Formula, Symmetry, Case, Method, Remark, Result
L21 CuNi2Sb(110) surface, -, 10.4 Å thick, r2SCAN meta-GGA, -, N(E) within ~0.2 eV of EF 0.584 states/eV per atom
Rh3Ti2Y(101) surface, "P4/mmm, #123", 8.8 Å thick, r2SCAN meta-GGA, -, avg. NN distance rNN 2.578 Å; film thickness t from the outermost nuclear positions 7.564 Å; smallest interatomic separation 2.408 Å
In3GaPAs3, P1, "neutral In vacancy (next to 2 As and 2 P), 32-atom cell, from the pure elements", TPSS, doubtful: it includes the strain energy of another functional's geometry, E_f 3.33 eV
AsF2OSbSr2Ti2, "I4mm, #107", "Cl atom occupying an O lattice site (ClO), 1 out of 4", DFT (PBEsol), -, substitutional energy 4.16 eV
CuRh3, "I4/mmm, #139", "Li atom occupying a Cu lattice site (LiCu), 1 out of 8", r2SCAN meta-GGA, -, substitutional energy -0.44 eV
Pt3Si2Sr, "P6/mmm, #191", -, DFT (PBEsol), -, enthalpy of formation -0.88 eV atom⁻¹
Al6As5Ga4P2Sb3, "C2, #5", -, HSE03, doubtful: it includes the strain energy of another functional's geometry, alloy formation enthalpy from the Imm2 parent compounds Ga2Al3PAs4 and Ga2Al3PSb4 17.88 meV per atom
AgAl9CuTi, "P4mm, #99", "Sn atom occupying an Al lattice site (SnAl) (next to 8 Al, 2 Cu and 2 Ti), 1 out of 36", TM, doubtful: it includes the strain energy of another functional's geometry, substitutional energy 1.25 eV